Simulation summary

Task: estimate the PBEsol result for tetragonal Y2IrAgC [P4/mmm, No. 123].
Answer: elastic constant C33 452.6 GPa, elastic constant C44 42.59 GPa, Drude plasma energy (mean over directions) 4.019 eV, Drude plasma energy (in the basal plane) 3.891 eV, Drude plasma energy (along c) 4.263 eV and resistivity times mean free path, ρλ (mean over directions) 19.21 10⁻¹⁶ Ω m²

Task: estimate the r²SCAN-L result for tetragonal Si5C3Ge2 [I-4m2, No. 119].
Answer: calculated band gap 0.00 eV

Measurements on LiTaO3 (R3c) find a static permittivity of 43 (300 K, at 1 MHz).
Q: What does PBEsol give for triclinic LiTaO3 (lithium tantalate) [P-1, No. 2]?
A: The static dielectric constant is 13.2.

Task: estimate the r²SCAN+D3(BJ) result for tetragonal La2AsSe [P4/mmm, No. 123].
Answer: density of states within about 0.2 eV of the Fermi level 0.379 states/eV per atom and mean Fermi velocity 6.833 10⁵ m/s